Crystal  Symmetry  System  Theory  ΔHf [eV/atom]
Sn₂ZnBeAs₄  I-4, No. 82  -  r2SCAN meta-GGA  -0.25
Zn₂Ir₃ReTa₂  Pn-3m, No. 224  no spin  r2SCAN meta-GGA  -0.46
CaSnN2  Pca21  -  r2SCAN+rVV10  -0.61
Ag2SiO3  P212121  -  r2SCAN meta-GGA  -1.56
BiAuCa₂  Fm-3m, No. 225  -  r2SCAN+rVV10  -0.92
TiZnNa₂O₄  C2, No. 5  no spin  r2SCAN+U  -2.39
V₂TiO₇  Pa-3, No. 205  -  r2SCAN meta-GGA  -2.75
NiZn₃O₄  Cm, No. 8  -  r2SCAN+U  -1.49